First-principles data

[DFT (PBEsol)] B interstitial at the (101) twin boundary in MnP-type NiSi, 1.01 nm² per solute atom (remark: not checked against measurements): E_seg at the most stable site, relative to a bulk NiSi interstitial site (negative = bound) = -2.14 eV